SnRhIr (space group #62)
functional: LDA
remark: doubtful: it includes the strain energy of another functional's geometry
mixing enthalpy with respect to Pnma Rh2Sn and Pnma Ir2Sn: 3.657 meV atom⁻¹